First-principles data

NbVWS8 (space group Cm) / PBEsol / average distance from the S site to the atoms in its nearest-neighbour shell: 2.382 Å
ordered Hf0.375Ti0.625N (space group P2/m) / LDA / DOS near EF (about ±0.4 eV): 0.396 states/eV per atom
lead zirconium oxide (space group I4/mcm) / PBE / electron band mass: 0.31 m_0
KBiHf2O6 (space group Amm2), at 15 GPa / rSCAN (remark: doubtful) / electron band mass: 1.01 m_0
PbSiSe2Te, isolated sheet / r²SCAN (remark: doubtful: it includes the strain energy of another functional's geometry) / formation energy from the elements: -0.2 eV per atom
Sr2OTe (space group R-3m) / r²SCAN / electron band mass: 0.44 m_0
Sc2InYN4 (space group P2/m) / PET-MAD-S 1.6 (machine-learned potential) / mean atomic volume: 13 A^3/atom
ordered W0.5Mo0.5Al5 (space group P312), at 8 GPa / EAM (force field) / mean atomic volume: 16 A^3/atom
In2GaPAs2 (space group P-4m2), +1% biaxial strain in the (001) plane / PBEsol (remark: doubtful: the gap is so narrow that the bands may be crossed or inverted) / calculated E_gap: 0.0 eV
NbP (space group P-6m2), -1.5% biaxial strain in the (10-10) plane / optB88-vdW / lowest q = 0 optical phonon frequency ν_opt (minus sign if imaginary): 333.6 cm⁻¹
RbCaHfNbO6 (space group F-43m) / LDA (remark: doubtful) / directional harmonic mean hole mass ⟨1/mh*⟩⁻¹: 1.315 m_0
Mg2CrMoO8 (space group Amm2) / r²SCAN (remark: doubtful: it includes the strain energy of another functional's geometry) / formation energy from the elements: -2.4 eV per atom
Si2CO6 (space group C2), +1% uniaxial strain along [010] / SevenNet-l3i5 (machine-learned potential) / mean atomic volume: 11 A^3/atom
CoNiSi4 (space group C2/m), +4.5% shear strain between [010] and [001] / PBE / DOS near EF (about ±0.4 eV): 0.204 states/eV per atom / strain energy Es: 6.750 meV atom⁻¹ / shear stress: 3.622 GPa
ordered MoTe0.5S1.5 (space group Cm), +1% uniaxial strain along [001] / LDA (remark: doubtful) / electron band mass: 0.58 m_0
NbSe2F (space group Amm2) / PBE / mean atomic volume: 28 A^3/atom